Computed values

CaFeNiSi2 [F222] by PBEsol -> volume 15 Å³/atom
Hg2CuTi-type Mn$_{2}$CoGe, -2.25% biaxial strain in the (001) plane by LDA -> DOS near E$_{F}$ (about ±0.2 eV) 0.838 states/eV per atom, mean Fermi speed 1.321 10⁵ m/s, spin polarisation of the electronic states near the Fermi level 75.43 %, maximum local spin moment 2.399 μ_B, magnetocrystalline anisotropy energy (positive for an easy axis) 0.046 meV atom⁻¹, MAE per unit volume (positive for easy-axis anisotropy) 0.683 MJ/m³